Computed values

ferruccite (NaBF₄), +1.2% [010]/[001] shear strain
functional: MACE-MPA-0 (machine-learned potential)
energy difference ΔE with respect to the unstrained lattice: 0.061 meV atom⁻¹
tangential stress: 0.129 GPa

Be3CS (P3m1), -3.6% biaxial strain in the (0001) plane
functional: PET-MAD-S 1.6+D3(BJ) (machine-learned potential)
remark: doubtful: it relaxed to a cell whose proportions differ from the given one's by over 8%
energy difference ΔE with respect to the unstrained lattice: 35.43 meV atom⁻¹
average in-plane normal stress (+ tensile, − compressive): -14.90 GPa